Simulation summary

C$_{2}$H$_{6}$CsF$_{2}$Ga in #15 | r2SCAN+rVV10 | conduction-band effective mass: 0.56 m₀
Cs$_{5}$AuBr$_{4}$ in #139 | r2SCAN+rVV10 | conduction-band effective mass: 0.51 m₀